Computed values

Q: What does LDA give for V_Ge^× (site 4 of 4) in monoclinic Ge4SSe3 (Pm) (32-atom cell, from the pure elements) (remark: doubtful: it includes the strain energy of another functional's geometry)?
A: The defect formation energy is 1.79 eV.

Task: estimate the MACE-MPA-0 (machine-learned potential) result for a neutral Mg vacancy in MgPbC2N4 (C2/m) (32-atom cell, from the pure elements).
Answer: defect formation energy 4.39 eV

Q: What does PW91 give for V_O^× (site 6 of 6) in monoclinic Zn5MgO6 (Cm) (36-atom cell, from the pure elements) (remark: doubtful: it includes the strain energy of another functional's geometry)?
A: The defect formation energy is 4.14 eV.

Q: What does PBE give for Te_Ta^× in hexagonal MoTaS2Te2 (P-6m2) (24-atom cell, from the pure elements) (remark: doubtful: it includes the strain energy of another functional's geometry)?
A: The defect formation energy is 5.21 eV.

Q: What does LDA give for V_Ge^× in monoclinic hafnium germanate (HfGeO4) (C2/c) (24-atom cell, from the pure elements) (remark: doubtful: it includes the strain energy of another functional's geometry)?
A: The defect formation energy is 12.15 eV.

Q: What does MACE-MPA-0 (machine-learned potential) give for O_i^× in trigonal Zn3MgO4 (P3m1) (32-atom cell, from the pure elements)?
A: The defect formation energy is 1.36 eV.

Q: What does PET-OMat-S (machine-learned potential) give for V_Te^× (next to 2 Co and 1 Pd) in monoclinic PdCoTe4 (P2/m) (under -1.6% of biaxial strain in the (001) plane ({10-10} on the underlying hexagonal axes), 24-atom cell, from the pure elements)?
A: The defect formation energy is 1.37 eV.

Task: estimate the LDA result for H_i^× in trigonal Mo4SSe7 (P3m1) (36-atom cell, from the pure elements) (remark: doubtful: it includes the strain energy of another functional's geometry).
Answer: defect formation energy 0.79 eV

Task: estimate the LDA result for Ta_Zr^× in monoclinic ZrTaS4 (P2/m) (24-atom cell, from the pure elements) (remark: doubtful: it includes the strain energy of another functional's geometry).
Answer: defect formation energy 1.80 eV

Task: estimate the PET-MAD-S 1.6 (machine-learned potential) result for Se_Te^× (next to 1 Se and 1 Te) in monoclinic TeSe (P2) (24-atom cell, Se-rich) (remark: doubtful: it includes the strain energy of another functional's geometry).
Answer: defect formation energy -0.03 eV

Task: estimate the PET-OMat-S (machine-learned potential) result for Se_S^× in trigonal Pt3SSe5 (P3m1) (36-atom cell, from the pure elements) (remark: doubtful: it includes the strain energy of another functional's geometry).
Answer: defect formation energy -0.02 eV

Q: What does r²SCAN+rVV10 give for V_Sn^× in a sheet of PtZrSn2S4Se4 (36-atom cell, from the pure elements) (remark: doubtful: it includes the strain energy of another functional's geometry)?
A: The defect formation energy is 3.76 eV.

Q: What does MACE-MPA-0 (machine-learned potential) give for O_i^× in monoclinic ZrHf5N6 (P2/m) (24-atom cell, from the pure elements)?
A: The defect formation energy is -0.71 eV.

Task: estimate the revTPSS result for V_O^× (2-fold site) in rhombohedral Al2SrB2O7 (R32) (36-atom cell, from the pure elements) (remark: doubtful: it includes the strain energy of another functional's geometry).
Answer: defect formation energy 5.44 eV

Q: What does SevenNet-l3i5 (machine-learned potential) give for O_i^× in bismuth-I (32-atom cell, from the pure elements)?
A: The defect formation energy is -0.81 eV.

Task: estimate the PET-MAD-S 1.6 (machine-learned potential) result for Ge_Sb^× in trigonal Ge2SbGaTe5 (P3m1) (36-atom cell, from the pure elements) (remark: doubtful: it includes the strain energy of another functional's geometry).
Answer: defect formation energy 0.13 eV